Simulation summary

## monoclinic C8H2O4Br4 [C2/m]
r2SCAN + spin-orbit coupling results
SOC-induced valence-band spin splitting: 0.00 meV
coefficient α of the SOC-induced valence-band spin splitting: 0.00 eV Å
SOC-induced conduction-band spin splitting: 0.00 meV
conduction-band spin-splitting constant α: 0.00 eV Å

## tetragonal ordered Hf0.5Ti0.5SiO4 [I-4m2]
r2SCAN + spin-orbit coupling results
SOC-induced valence-band spin splitting: 0.00 meV
SOC-induced conduction-band spin splitting: 0.00 meV